DFT results

crystal & space group & functional & density of states within about 0.4 eV of the Fermi energy [states/eV per atom] \\
\hline
Ga2RuIr & Fm-3m & HSE06 & 0.201 \\